Simulation summary

With DFT (r2SCAN), we obtain for Ga2Cu2Te3S [C2] a magnetic moment per atom of 0.0 μB per atom.
Calculations on ThHg2Sn [I4/mmm] with DFT (r2SCAN) yield an E_form of -0.3 eV atom⁻¹.
Calculations on Sr4Mn3O10 [Cmce] with r2SCAN+U yield a shear modulus G of 61 GPa and a Young's modulus of 156 GPa.
With DFT (r2SCAN), we obtain for Co2GaGe [Fm-3m] a shear modulus G of 56 GPa and a Young's modulus of 152 GPa.
With HSE06, without spin-orbit coupling, we obtain for NaSi2N3 [Cmc21] a computed band gap E_g in the photovoltaic cell of 5.81 eV.
Calculations on the (021) surface plane of cementite (Fe3C) [Pnma] with DFT (r2SCAN) yield a surface energy per unit area of 2.2 J m-2.
Calculations on Rb2Sr(CO3)2 [R-3m] with hybrid DFT (HSE06) yield a computed direct band gap of 5.95 eV.
Calculations on CrZnF5 [C2/c] with r2SCAN+U yield a computed direct band gap of 3.02 eV.
With r2SCAN+rVV10, we obtain for Ag2BaSiTe4 [I-42m] a D_calc of 5.88 g cm⁻³, a ΔE vs. competing phases of 16 meV per atom and an energy of cohesion of 3.54 eV atom⁻¹.
Calculations on V2HfO6 [P42/mnm] with the RPA on the spins' coupling (on r2SCAN+U's orbitals) yield a RPA energy difference ΔE = E(AFM) − E(FM) of 6 meV per magnetic atom and a superexchange interaction via one bridging anion in the random-phase approximation of 3.0 meV.
Calculations on Ga3AlSe4 [P63mc] with r2SCAN+rVV10 yield an E_form of -0.7 eV atom⁻¹.
Calculations on the (110) surface plane of In2ZnGeN4 [I-42m] with DFT (r2SCAN) yield a surface energy per unit area of 1.7 J m-2.